DFT results

* (10-10)-oriented hexagonal ZrCuAl surface (No. 189), 22.7 Å thick film: HSEsol theoretical bandgap 0.00 eV
* monoclinic ordered PbS0.4Se0.2Te0.4 (No. 12): r2SCAN meta-GGA theoretical smallest valence-to-conduction band gap at the same k-point 0.834 eV
* Nb5Cu (P4/mmm), (110) surface, 9.3 Å film: PET-OMat-S (machine-learned potential) surface energy σ 2.06 J m⁻²
* ScMo5 (Cmmm), (100) surface, 11.1 Å film: optPBE-vdW N(E) within ~0.2 eV of EF 0.855 states/eV per atom
* tetragonal Ba2Au4Zn3Ga (No. 115), neutral Au vacancy (VAu) (site 1 of 3), cell size N_atoms = 30: r2SCAN meta-GGA N(E) within ~0.4 eV of EF 0.468 states/eV per atom
* triclinic Ca4Ni4OF23 (No. 1): r2SCAN+rVV10 maximum site-projected spin moment 0.845 μB
* monoclinic KTl2Br3 (No. 12), Te incorporated on the Br sublattice (TeBr) (site 2 of 2), 1-in-15 replacement: r2SCAN meta-GGA energy of substitution 2.56 eV
* monoclinic Mg3ScRu2Ir2Zn4 (No. 8): r2SCAN meta-GGA volume 14.9 A^3/atom
* orthorhombic ZrTi2GeO8 (No. 35): r2SCAN+rVV10 volume 10.7 A^3/atom
* rhombohedral Mn3Cr4Fe3CoSi5 (No. 160): r2SCAN meta-GGA (remark: doubtful) volume 11.7 A^3/atom
* monoclinic Rb2P2MnS6 (No. 14): GGA-PBEsol net spin moment 0.45 μ_B/atom
* hexagonal BaAgBi (No. 194), Cs incorporated on the Ba sublattice (CsBa), 1-in-8 replacement: MACE-MPA-0+D3(BJ) (machine-learned potential) energy of substitution 1.89 eV